Calculated properties

WSi3O8 [Immm, #71] | RPA@r2SCAN (remark: doubtful: the cell and its end members may not have kept one structure) | mixing enthalpy with respect to P42/mnm SiO2 and P42/mnm WO2: 188.8 meV per atom